Calculated properties

PBEsol predicts that cubic F6RbTc (#225) has a formation energy of -2.30 eV atom⁻¹.

PBEsol gives trigonal CdCl6InTl (#149) a formation energy of -1.14 eV atom⁻¹.

optB88-vdW predicts that monoclinic La5O12Si2 (#12) (remark: doubtful: it includes the strain energy of another functional's geometry) has a formation energy of -3.38 eV atom⁻¹.

MS2 predicts that HfZrTiS6 (Cm) (remark: doubtful: it includes the strain energy of another functional's geometry) has a formation energy of -1.60 eV atom⁻¹.

PBEsol predicts that rhombohedral Fe2O6SbSc (#146) (remark: not the ground state) has a formation energy of -1.75 eV atom⁻¹.

PBEsol predicts that tetragonal Au4Bi2GeS (#139) has a formation energy of 0.07 eV atom⁻¹.

vdW-DF2 gives orthorhombic In6NP5 (#21) (remark: doubtful: it includes the strain energy of another functional's geometry) a formation energy of -0.07 eV atom⁻¹.

PBEsol predicts that hexagonal Be5Zr (#191) has a formation energy of -0.25 eV atom⁻¹.

r²SCAN gives trigonal AlC2TaTi2 (#156) a formation energy of -0.88 eV atom⁻¹.

HSE06 gives tetragonal Cu3S4Zr (#121) a formation energy of -0.72 eV atom⁻¹.

PET-OMat-S (machine-learned potential) gives orthorhombic AuB2Ir2Sc (#65) a formation energy of -0.33 eV atom⁻¹.

LDA predicts that cubic AlLiPtTi (#216) has a formation energy of -0.87 eV atom⁻¹.

PBEsol gives tetragonal Au3LiY4 (#123) a formation energy of -0.64 eV atom⁻¹.

HSE06 gives monoclinic Cd3MgSeTe3 (#6) a formation energy of -0.75 eV atom⁻¹.

PBEsol gives tetragonal LaLiMgPd2 (#119) a formation energy of -0.58 eV atom⁻¹.

TPSS predicts that trigonal C3MoN3Nb5 (#156) has a formation energy of -0.82 eV atom⁻¹.